Calculations on the RbNa2TaSe4(1 0 0) surface (I-42m) (7.5 Å film) with r2SCAN yield a surface energy per unit area of 0.2 J m-2.
Calculations on the VIr8(1 1 0) surface (I4/mmm) (11.4 Å film) with PBEsol yield a surface energy per unit area of 3.2 J m-2.
Calculations on the Ti2NbCN2(1 0 0) surface (I4mm) (9.1 Å film) with HSE06 (remark: doubtful: it includes the strain energy of another functional's geometry) yield a surface energy per unit area of 3.0 J m-2.
With BEEF-vdW, we obtain for the Fe4ZnGa(1 1 0) surface (C2/m) (7.0 Å film) (remark: doubtful: it includes the strain energy of another functional's geometry) a surface energy per unit area of 1.3 J m-2.
With HSE06, we obtain for the HfAu5(1 0 0) surface (C2/m) (17.6 Å film) (remark: doubtful: it includes the strain energy of another functional's geometry) a surface energy per unit area of 1.1 J m-2.
Calculations on the Ba2CdB2O6(1 0 0) surface (C2/m) (12.7 Å film) with MACE-MPA-0 (machine-learned potential) yield a surface energy per unit area of 0.7 J m-2.
Calculations on the Cu3Au-type TiPt3(3 1 1) surface (5.9 Å film) with r2SCAN+SOC (remark: doubtful: it includes the strain energy of another functional's geometry) yield a surface energy per unit area of 2.3 J m-2.
With r2SCAN, we obtain for the PtNi2Cu3(11-20) surface (P-6m2) (7.7 Å film) a surface energy per unit area of 1.9 J m-2.
With LDA, we obtain for the Zr4GaPN2(11-20) surface (P-6m2) (6.6 Å film) (remark: doubtful: it includes the strain energy of another functional's geometry) a surface energy per unit area of 2.1 J m-2.
With r2SCAN, we obtain for the MgNb2Ir2(1 0 0) surface (P4/mbm) (11.5 Å film) a surface energy per unit area of 2.6 J m-2.
With HSE06, we obtain for the Ni4Zn(10-11) surface (R-3m) (4.3 Å film) (remark: doubtful: it includes the strain energy of another functional's geometry) a surface energy per unit area of 1.4 J m-2.
With HSE06, we obtain for the (110) surface of Sc4RhPd3 (P4/mmm) (9.1 Å film) (remark: doubtful: it includes the strain energy of another functional's geometry) a surface energy per unit area of 1.3 J m-2.
With PBEsol, we obtain for the Nb2CrRu(1 1 0) surface (P4/mmm) (4.4 Å film) a surface energy per unit area of 2.7 J m-2.
With PBEsol, we obtain for the Pt4CuSn(1 0 0) surface (C2/m) (4.4 Å film) a surface energy per unit area of 1.5 J m-2.
Calculations on the InGaTe3(0 1 0) surface (Cc) (19.2 Å film) with PET-OMat-S+D3(BJ) (machine-learned potential) yield a surface energy per unit area of 0.4 J m-2.
Calculations on the (110) surface of Pb3S2Br2 (C2/m) (8.0 Å film) with MACE-MPA-0 (machine-learned potential) yield a surface energy per unit area of 0.2 J m-2.
With HSE06, we obtain for the MgHg2SeTe2(0 1 0) surface (Cm) (4.5 Å film) a surface energy per unit area of 0.2 J m-2.
Calculations on the Mg5Rh6Bi(0 1 0) surface (Cmmm) (6.6 Å film) with r2SCAN+SOC (remark: doubtful: it includes the strain energy of another functional's geometry) yield a surface energy per unit area of 1.8 J m-2.
With r2SCAN, we obtain for the MgPd2Cu(1 1 0) surface (Fm-3m) (6.4 Å film) a surface energy per unit area of 1.4 J m-2.
With PBEsol, we obtain for the Pt2CuZn(11-20) surface (R-3m) (5.5 Å film) a surface energy per unit area of 1.9 J m-2.
With LDA, we obtain for the (100) surface of Pt2CuAl (I4/mmm) (8.0 Å film) (remark: doubtful: it includes the strain energy of another functional's geometry) a surface energy per unit area of 2.3 J m-2.
Calculations on the Nb5Ge(0 1 0) surface (Cmmm) (6.8 Å film) with PBEsol yield a surface energy per unit area of 2.8 J m-2.
With HSE06, we obtain for the MgCd4O5(1 0 0) surface (I-4) (15.7 Å film) (remark: doubtful: it includes the strain energy of another functional's geometry) a surface energy per unit area of 1.6 J m-2.
Calculations on the (100) surface of Ga2AlNP2 (I-4m2) (5.5 Å film) with PBEsol yield a surface energy per unit area of 1.0 J m-2.
With r2SCAN+D3(BJ), we obtain for the Li3LaAs2(10-10) surface (P-3m1) (18.7 Å film) a surface energy per unit area of 1.4 J m-2.
Calculations on the UPb2(1 0 0) surface (Cmmm) (4.5 Å film) with LDA (remark: doubtful: it includes the strain energy of another functional's geometry) yield a surface energy per unit area of 0.8 J m-2.
Calculations on the PtNi2Al3(10-10) surface (P-3m1) (3.6 Å film) with TM (remark: doubtful: it includes the strain energy of another functional's geometry) yield a surface energy per unit area of 2.3 J m-2.
With PBEsol, we obtain for the Mg5Y(10-10) surface (R32) (9.6 Å film) a surface energy per unit area of 0.9 J m-2.
Calculations on the (0 1 0) face of PbTiO3 (lead(II) titanate) (C2/m) (5.7 Å film) with r2SCAN+rVV10 yield a surface energy per unit area of 0.9 J m-2.
Calculations on the (11-20) surface of RbZnP (P63/mmc) (10.1 Å film) with r2SCAN yield a surface energy per unit area of 0.5 J m-2.
With PBEsol, we obtain for the cubic dizirconium carbide(0 0 1) surface (9.3 Å film) a surface energy per unit area of 1.9 J m-2.
Calculations on the Sn2Ge3C(1 0 0) surface (Imm2) (7.8 Å film) with LDA yield a surface energy per unit area of 0.8 J m-2.